Crystal  Symmetry  Functional  Remark  Result  expt.
Ge2Se3  C2  r2SCAN+rVV10  -  density 4.55 g/cm3; cohesive energy 3.49 eV per atom  -
scandium gallium nitride Sc2GaN3  P3m1  r2SCAN meta-GGA  the magnetic order is undecided  largest site-resolved magnetic moment 0.24 μB; saturation magnetization 0.01 T; absolute spin polarisation at the Fermi level 45 %; energy of the lowest non-ferromagnetic order relative to the ferromagnetic state 1 meV per magnetic atom  -
manganese copper silicide Mn3Cu4Si  R-3m  r2SCAN meta-GGA  -  calculated E_gap 0.00 eV  -
NaBaTaReO6  P63mc  HSE06 hybrid DFT  -  calculated minimum direct energy gap 2.20 eV; density 7.94 g/cm3; energy relative to competing phases 36 meV per atom  -
TlPbOF  Pbcm  r2SCAN+rVV10  -  enthalpy of formation -1.57 eV per atom  -
platinum germanide Pt4Ge  P4/mbm  r2SCAN meta-GGA  -  net spin moment 0.00 Bohr magnetons per atom  -
YAu3O3  R-3c  r2SCAN meta-GGA  -  density 10.47 g/cm3; energy relative to competing phases 148 meV per atom; cohesive energy 4.61 eV per atom  -
YRhTiO5  Pbam  r2SCAN+rVV10  -  net spin moment 0.00 Bohr magnetons per atom  -
cubic CoSe2  Pa-3  revTPSS  -  enthalpy of formation -0.30 eV per atom  formation enthalpy = -105.5 kJ/mol (298.15 K, selected mean of calorimetric and electrochemical cell values)
Li2P4S11  C2  r2SCAN meta-GGA  -  average volume per atom 23.1 Å³/atom  -
lanthanum cobalt nitride La2CoN2  I4/mmm  r2SCAN meta-GGA  -  enthalpy of formation -1.17 eV per atom  -
TaMoO  Cmc21  r2SCAN meta-GGA  -  calculated E_gap 0.00 eV  -
zinc cobalt sulfide ZnCo4S5  I-4m2  r2SCAN meta-GGA  -  calculated E_gap 0.87 eV  -
nickel titanium telluride NiTiTe2  P-3m1  r2SCAN+rVV10  -  density 7.44 g/cm3; energy relative to competing phases 159 meV per atom; cohesive energy 4.22 eV per atom; Fermi-level density of states 0.31 per eV per atom  -
rock-salt LiCl  Fm-3m  r2SCAN0  -  net spin moment 0.00 Bohr magnetons per atom  -
aluminum carbide Al3C  P-3  r2SCAN meta-GGA  -  density 2.80 g/cm3; energy relative to competing phases 90 meV per atom; cohesive energy 4.64 eV per atom; Fermi-level density of states 0.18 per eV per atom  -